DFT results

SrPb(TeO3)2 in Pm by rev-vdW-DF2 → ΔE$_f$ -1.6 eV per atom